Computed values

| Compound | Symmetry | Theory | Calculated minimum direct energy gap [eV] | Mass per unit volume [g/cc] | Energy relative to competing phases [meV per atom] | observed |
|---|---|---|---|---|---|---|
| Na2O | Fm-3m | HSEsol | 3.53 | 2.53 | -349 | density 2.39 g/cm³ (fluorite, X-ray) |